First-principles data

hydroxylated (0001) slab of wurtzite ZnO (bridging OH: 5.6 nm⁻²), surface Zn atom (bonded to 4 O, and to N of the adsorbate; 0.7 Å below the adsorbate-free surface's top heavy atom) beside the adsorbed product of the step O-H* + Sn(NMe2)4 → O-Sn(NMe2)3* + HNMe2, surface concentration Γ = 0.92 nm⁻²
functional: r2SCAN+rVV10
remark: the slab has an unscreened polarization field; the product may have lower forms
minimum bond distance r_min(Zn–O): 2.10 angstrom
maximum Zn–O bond length: 2.27 angstrom
interatomic distance of the Zn-N bond (substrate to adsorbate): 2.28 angstrom

bare amorphous InGaZnO4, surface Zn atom (bonded to 3 O, and to Cl of the adsorbate; 1.7 Å below the adsorbate-free surface's top heavy atom) beside intact adsorbed Si2Cl6, coverage 0.86 per nm²
functional: r2SCAN+rVV10
remark: one small patch, and a learned potential made the glass; at best metastable, as a reacted form is lower
minimum bond distance r_min(Zn–O): 1.90 angstrom
maximum Zn–O bond length: 2.02 angstrom
interatomic distance of the Zn-Cl bond (substrate to adsorbate): 2.41 angstrom